Mg<sub>2</sub>CdZnO<sub>4</sub> (Amm2), (010) surface plane, 4.0 Å slab
functional: PBE+D3
calculated band gap: 0.00 eV

Si5Ge2Sn3 (R3m)
functional: MACE-MPA-0 (machine-learned potential)
G<sub>H</sub>: 26.76 GPa
E<sub>VRH</sub>: 71.07 GPa
C<sub>11</sub>: 107.1 GPa
C<sub>12</sub>: 51.41 GPa
C<sub>13</sub>: 46.05 GPa
C<sub>33</sub>: 118.7 GPa

La2TaAsO8 (Cm)
functional: DFT (r2SCAN)
remark: doubtful: it includes the strain energy of another functional's geometry
formation energy per atom: -2.99 eV per atom

wurtzite BP (P63mc), (10-10) surface, 8.3 Å film
functional: DFT-LDA
VBM depth below vacuum: 5.34 eV

Cu<sub>3</sub>NbSe<sub>3</sub>S (R3m)
functional: DFT (PBE)
crystallographic density D<sub>x</sub>: 5.020 g/cm³
mean NN distance: 2.380 angstrom
unit-cell edge length a: 7.955 angstrom
length of lattice vector c: 10.01 angstrom
average distance between S and its 4 nearest neighbours: 2.336 angstrom
average distance between Se and its 4 nearest neighbours: 2.478 angstrom

Na4Ag4SeSTe2 (I4mm), neutral Na vacancy (next to 4 Ag, 1 Se and 4 Te), 24-atom cell, from the pure elements
functional: AM05
remark: doubtful: it includes the strain energy of another functional's geometry
defect formation energy: 1.91 eV

Ba<sub>3</sub>SrTe<sub>4</sub> (Pm-3m)
functional: DFT (PBEsol)
mean clamped-ion dielectric constant: 6.318
static refractive index n(0) averaged over directions: 2.514
double refraction (n<sub>e</sub> − n<sub>o</sub>): 0.000

MnFe2Co (Imm2), (010) surface, 8.1 Å film
functional: DFT (r2SCAN)
work function: 4.77 eV

La2YScO6 (Cm), (010) surface, 3.7 Å film
functional: optB88-vdW
remark: doubtful: it includes the strain energy of another functional's geometry
surface energy σ: 1.02 J m-2

K2TaNbS6 (Pm)
functional: DFT (PBEsol)
calculated band gap: 0.20 eV

β-Si<sub>3</sub>N<sub>4</sub> (P6<sub>3</sub>/m), (0001) surface plane, 7.3 Å slab
functional: SCAN
VBM depth below vacuum: 6.02 eV

InGaS<sub>3</sub> (R3c), (11-20) surface plane, 12.9 Å slab
functional: PW91
remark: doubtful: it includes the strain energy of another functional's geometry
surface energy σ: 0.23 J m-2

Zr4Co2FeNiIn2 (Amm2)
functional: DFT (PBEsol)
volume: 16.5 A^3/atom

Na<sub>3</sub>SbO<sub>3</sub> (I-43m), neutral vacant Sb site, 28 atoms per supercell
functional: AM05
total spin magnetic moment of the cell: 3 μB
largest local spin magnetic moment μ<sub>spin</sub>: 0.675 μB

FePtNi (P3m1), (11-20) surface plane, 5.3 Å slab
functional: DFT (PBE)
surface energy σ: 1.95 J m-2

Zr<sub>3</sub>WRu<sub>2</sub>Si<sub>3</sub> (Amm2), (010) surface plane, 5.9 Å slab
functional: DFT (PBE)
electronic DOS in a window of about ±0.2 eV centered on the Fermi energy: 0.938 states/eV per atom

SnGeTe2 (Cm), (010) surface, 8.6 Å film
functional: DFT-LDA
remark: doubtful: it includes the strain energy of another functional's geometry
surface energy σ: 0.39 J m-2

Mn<sub>3</sub>Co<sub>2</sub>Ni<sub>7</sub> (P2/m), neutral vacant Ni site (site 2 of 5), 24-atom supercell, elemental reference states
functional: DFT (PBEsol)
defect formation energy: 2.24 eV

WSe<sub>2</sub>, two-dimensional crystal
functional: HSEsol
electron affinity: 3.36 eV

Ni (Fm-3m), (001) surface plane, 7.0 Å slab
functional: vdW-DF-cx
electronic DOS in a window of about ±0.2 eV centered on the Fermi energy: 1.883 states/eV per atom
degree of spin polarisation around E<sub>F</sub>: -82.03 %
largest local spin magnetic moment μ<sub>spin</sub>: 0.711 μB

InGa<sub>2</sub>N<sub>3</sub> (P6<sub>3</sub>mc), Pb dopant on an In site, 1 in every 6 substituted
functional: DFT (PBE)
remark: doubtful: it includes the strain energy of another functional's geometry
ΔE<sub>sub</sub>: 2.18 eV

antifluorite K<sub>2</sub>Se, (111) surface plane, 12.9 Å slab
functional: DFT (PBE)
calculated E<sub>g</sub> (direct): 2.248 eV

H<sub>2</sub>FeO<sub>2</sub> (P-3m1), two-dimensional crystal, number of layers: 1
functional: LDA+U
remark: doubtful
magnetic moment per atom: 0.80 μB/atom

Mn<sub>4</sub>S<sub>5</sub>O<sub>3</sub> (Pm)
functional: DFT (PBEsol)
remark: not the ground state
volume: 14.1 A^3/atom